Simulation summary

Formula, Space group, Case, Method, Remark, Result
zinc-blende Si0.5Ge0.5, -, "vacancy–O defect pair (V_Si–O_i), an ordered alloy, net spin 1 μB at charge -1 and 0 μB at charge -2", r2SCAN meta-GGA, "the same atoms are lower as another defect; such barriers missed their lab check, and real ones can be far lower", "classical activation energy for electron capture at charge -1, from the CC diagram 0.00 eV; Marcus barrier height for electron trapping at the defect with charge -1 0.00 eV; Marcus barrier for valence-band hole capture by the -2 charge state 0.64 eV"
added Cr atom in a-SiCN:H (H content 39 at.%), -, "charge 0, mean over cells' lowest sites", r2SCAN meta-GGA, not checked against measurements; the glass is a bond-switching model, solution energy relative to bulk Cr 1.64 eV; dissolution energy with respect to a free Cr atom -1.85 eV
"Ir(111), with a quarter layer of O in fcc hollows (2×2)", -, "gain peak (mostly the C-H stretch of CH bonded to two C and Ru) in the infrared difference spectrum (after less before, reacting groups only, field normal to the surface, 20 cm-1 line width) of the step RuCp2 → Ru(C5H5)* + C5H5*, 1.0 nm² cell", r2SCAN+rVV10, such values missed their lab check in r2SCAN+rVV10; the product may have lower forms, harmonic vibrational frequency 3234 1/cm
monoclinic HfO2, P21/c, "C on O's site next to La on Hf's site, on the O site with 4 Hf neighbours at a mean 2.20 Å, net spin 1 μB at charge -2 and 0 μB at charge -3, in a metastable form at charge -3", HISS, the pair isn't bound at some charges; such values missed their lab check, photoluminescence linewidth at 0 K for recombination of a conduction-band electron with the defect in charge state -2 0.48 eV
bixbyite indium oxide, -, "Mo–F defect pair (Mo_In–F_i), in its lowest form at each charge", HSE06 hybrid DFT, the supercell may bias an open shell's anisotropy; not checked against measurements, "lowest eigenvalue of the elastic dipole tensor in charge state +1, with the Fermi level at the VBM (positive for lattice expansion) -1.5 eV; elastic dipole P_mid (intermediate eigenvalue, positive for outward expansion of the crystal), charge +1, EF = VBM 0.7 eV; largest principal elastic dipole component, q = +1, Fermi level referenced to and set at the VBM (positive sign for lattice dilation) 4.6 eV"
a-Al2O3 on a-SiO2, -, O atom (bonded to 3 Si at 1.70 to 1.83 Å; 4.1 Å from the defect's centre; 2.0 Å into the amorphous SiO2 from the interface) at an O vacancy (charge +2; 3.1 Å into the amorphous SiO2 from the interface) in a stack, HSE06 hybrid DFT, one small model of the interface; atoms move off their sites, IAO-derived net atomic charge q(O) in the ground state -0.84 e
transition state for the protolysis reaction ReCl5 + CH3CH(CH3)OH → Re(CH3CH(CH3)O)Cl4 + HCl in the gas phase, -, triplet path, ωB97X-D3(BJ), -, r_H–Cl (forming bond) 1.44 Å; Mayer bond index for the forming H-Cl bond 0.67
clean Mo(110), -, "surface Mo atom (bonded to 10 Mo, and to C of the adsorbate; 0.1 Å above the adsorbate-free surface's top heavy atom; one of 2 alike) beside intact adsorbed CH2, coverage 0.89 per nm²", r2SCAN on r2SCAN+rVV10 geometries, -, atoms-in-molecules (AIM) charge on Mo in the ground state 0.20 e; Bader charge of Mo with the core hole (hole charge included) -0.24 e
ordered Mg0.5Zn0.5O, "Pmc21, No. 26", "interstitial P (P_i), an ordered alloy", r2SCAN with HSE06 band edges, a lower state may be missing; such peaks were too low in GaN, emission peak energy for radiative hole capture in charge state +1 1.21 eV
alpha-germanium, -, "substitutional Pd (PdGe), net spin 1 μB at charge +1 and 0 μB at charge 0", HSE06 hybrid DFT, the spin is unsure; such values missed their lab check, "Franck–Condon energy EFC in final charge state +1, from the ground-state geometry of initial charge state 0 0.09 eV; SHR in charge state +1, from the geometry of charge state 0 12; effective mode energy in charge state +1, one-dimensional +1/0 configuration coordinate 8 meV; Franck–Condon energy EFC in final charge state 0, from the ground-state geometry of initial charge state +1 0.12 eV; SHR in charge state 0, from the geometry of charge state +1 11; effective mode energy in charge state 0, one-dimensional +1/0 configuration coordinate 10 meV"
adsorbed WF6 on a bare β-Si3N4 (10-10) surface, -, "coverage 0.76 per nm², reacted: split into WF4 (on N) and 2 × F (on Si), 2 W-F bonds opened", HSE06-D3//r2SCAN+rVV10, not checked against measurements; other products may be lower, energy change on reactive adsorption of the gas-phase molecule (negative if exothermic) -7.26 eV
monoclinic ZrO2, P21/c, "La on Zr's site next to a vacancy of O, charge -2, spin 1/2, on the O site with 3 Zr at a mean 2.09 Å, about C1 symmetry, nucleus: Zr with 7 O at 2.06 to 2.26 Å, 3.55 Å from the atom with the most spin", PBEsol on HSE06 geometries, not checked against measurements, ⁹¹Zr nuclear quadrupole coupling constant (NQCC) -21.7 MHz
NiSi, Pnma, "Pt-O pair (Pt on Ni's site and O off-centre on a vacant Ni site), MnP type structure, 96-site supercell", r2SCAN meta-GGA, "not checked against measurements; may include binding to the vacancy beside O; the interaction reaches far, so further shells and periodic images may matter; only an order of magnitude, with no vibrational entropy", "log₁₀ Keq for the pairing reaction X + Y ⇌ XY at 100 °C (dilute limit, concentrations normalized per host atom) 2.9; log₁₀ Keq for the pairing reaction X + Y ⇌ XY at 400 °C (dilute limit, concentrations normalized per host atom) 2.1"
near-interface O vacancy in a-SiO2/β-Ga2O3(-201), -, "3.7 Å into the β-Ga2O3 from interface 1, at a site bonded to 3 Ga", HISS, one site in one model; a metastable level in HSE06; not converged with the cell's size; the same calculation in HSE06 missed its lab check, ε(+1/0) − E_VBM(β-Ga2O3) 3.02 eV
amorphous indium-zinc oxide (1:2 In:Zn), -, "In atom (bonded to 6 O; 3.78 Å from the defect) at interstitial H (charge -1; as a hydroxyl; nearest metals In at 2.4 Å, Zn at 2.5 Å, Zn at 2.5 Å, In at 2.6 Å and Zn at 3.4 Å)", r2SCAN meta-GGA, "not checked against measurements; a learned potential made the glass; it may ionize in a larger cell; metals trap two of the electrons, and in HSE06 such forms are almost never as stable as charge +1; without the cell's charged background, about 0.2 eV higher per unit of positive charge; with the core hole its sign may differ", initial-state In 1s core-level shift (CLS) from the mean In binding energy in the defect-free film 0.12 eV; initial-state ΔBE(In 1s) vs. the same atom without the defect 0.32 eV
copper, "Fm-3m, No. 225", "(100) cleavage through a layer of substitutional Rh on Cu sites, 3.92 Rh per nm² or 1 per 4 primitive cells of the plane, neutral cell, cut between atomic planes 1.79 Å apart, with Rh on the relaxed surface after cleaving", r2SCAN meta-GGA, -, work function (of the face with Rh) 4.84 eV